With MS0, we obtain for In₃PAs₂ (space group #119) (remark: doubtful: the gap is so narrow that the bands may be inverted) a hole mass (harmonic mean over directions) of 0.051 m_e.
Calculations on PbZn3S4 (space group P-43m) with r2SCAN+rVV10+SOC yield a hole mass (harmonic mean over directions) of 0.823 m_e.